Calculated properties

Y3Pd3Ga8 (space group Immm) / r²SCAN / absorption of a small sphere in water (400 to 700 nm): 12 μm²/μm³ / absorption of a small sphere in water (700 to 1350 nm): 3.6 μm²/μm³
Zr4W3 (space group P6/mmm) / r²SCAN / absorption of a small sphere in water (400 to 700 nm): 11 μm²/μm³ / absorption of a small sphere in water (700 to 1350 nm): 3.6 μm²/μm³
CIrRu2Y (space group P4/mmm, #123) / r²SCAN / absorption of a small sphere in water (400 to 700 nm): 9.3 μm²/μm³ / absorption of a small sphere in water (700 to 1350 nm): 5.7 μm²/μm³
TmMgSn (space group I4/mmm) / r²SCAN / absorption of a small sphere in water (400 to 700 nm): 14 μm²/μm³ / absorption of a small sphere in water (700 to 1350 nm): 6.8 μm²/μm³
AuIn2Pt2 (space group P4/mbm, #127) / r²SCAN / absorption of a small sphere in water (400 to 700 nm): 22 μm²/μm³ / absorption of a small sphere in water (700 to 1350 nm): 5.0 μm²/μm³
NbNi2Pt2 (space group C2/c) / r²SCAN / absorption of a small sphere in water (400 to 700 nm): 9.0 μm²/μm³ / absorption of a small sphere in water (700 to 1350 nm): 3.3 μm²/μm³
Ga2In2Y5 (space group Cmce, #64) / r²SCAN / absorption of a small sphere in water (400 to 700 nm): 23 μm²/μm³ / absorption of a small sphere in water (700 to 1350 nm): 5.5 μm²/μm³
Co2FeSi (space group P4/mmm, #123) / r²SCAN / absorption of a small sphere in water (400 to 700 nm): 11 μm²/μm³ / absorption of a small sphere in water (700 to 1350 nm): 7.1 μm²/μm³
Ge4In2Sr3Zn2 (space group P-3m1, #164) / r²SCAN / absorption of a small sphere in water (400 to 700 nm): 11 μm²/μm³ / absorption of a small sphere in water (700 to 1350 nm): 1.7 μm²/μm³
NbP2Rh (space group Pnma, #62) / r²SCAN / absorption of a small sphere in water (400 to 700 nm): 11 μm²/μm³ / absorption of a small sphere in water (700 to 1350 nm): 5.8 μm²/μm³
Y8SbTe4Se3 (space group R-3m) / r²SCAN+rVV10 / absorption of a small sphere in water (400 to 700 nm): 24 μm²/μm³ / absorption of a small sphere in water (700 to 1350 nm): 13 μm²/μm³
Ba2CaPt9 (space group R-3m, #166) / r²SCAN / absorption of a small sphere in water (400 to 700 nm): 17 μm²/μm³ / absorption of a small sphere in water (700 to 1350 nm): 4.2 μm²/μm³
Ca2Pd4Al3 (space group Cmce) / r²SCAN / absorption of a small sphere in water (400 to 700 nm): 27 μm²/μm³ / absorption of a small sphere in water (700 to 1350 nm): 4.7 μm²/μm³
La3HfP4 (space group Cmmm) / r²SCAN / absorption of a small sphere in water (400 to 700 nm): 11 μm²/μm³ / absorption of a small sphere in water (700 to 1350 nm): 5.8 μm²/μm³
Ca3Cu4Si2 (space group C2/m) / r²SCAN / absorption of a small sphere in water (400 to 700 nm): 25 μm²/μm³ / absorption of a small sphere in water (700 to 1350 nm): 6.5 μm²/μm³
BaIn4Ni (space group Pmma, #51) / r²SCAN / absorption of a small sphere in water (400 to 700 nm): 14 μm²/μm³ / absorption of a small sphere in water (700 to 1350 nm): 4.2 μm²/μm³
Al3Ca3Ga8 (space group Immm, #71) / r²SCAN / absorption of a small sphere in water (400 to 700 nm): 9.3 μm²/μm³ / absorption of a small sphere in water (700 to 1350 nm): 4.2 μm²/μm³
Ge4IrPd3Y2 (space group P4mm, #99) / r²SCAN / absorption of a small sphere in water (400 to 700 nm): 24 μm²/μm³ / absorption of a small sphere in water (700 to 1350 nm): 6.1 μm²/μm³
LaMg9Zn2 (space group I4_1/amd, #141) / r²SCAN / absorption of a small sphere in water (400 to 700 nm): 12 μm²/μm³ / absorption of a small sphere in water (700 to 1350 nm): 2.5 μm²/μm³
NbVCoPt (space group Pmmm) / r²SCAN / absorption of a small sphere in water (400 to 700 nm): 10 μm²/μm³ / absorption of a small sphere in water (700 to 1350 nm): 3.5 μm²/μm³
B2Co3Gd (space group P6/mmm, #191) / r²SCAN / absorption of a small sphere in water (400 to 700 nm): 15 μm²/μm³ / absorption of a small sphere in water (700 to 1350 nm): 4.7 μm²/μm³
In2Sr3Zn3 (space group Cmcm, #63) / r²SCAN / absorption of a small sphere in water (400 to 700 nm): 22 μm²/μm³ / absorption of a small sphere in water (700 to 1350 nm): 6.1 μm²/μm³
quaternary Heusler CoFeGeMn / r²SCAN / absorption of a small sphere in water (400 to 700 nm): 16 μm²/μm³ / absorption of a small sphere in water (700 to 1350 nm): 7.8 μm²/μm³
AgAuPd (space group C2, #5) / r²SCAN / absorption of a small sphere in water (400 to 700 nm): 21 μm²/μm³ / absorption of a small sphere in water (700 to 1350 nm): 5.8 μm²/μm³